Computed values

| Formula | Symmetry | Theory | me* [mₑ] |
|---|---|---|---|
| tetragonal Al₂CS | P-4m2 | rMGGAC | 0.28 |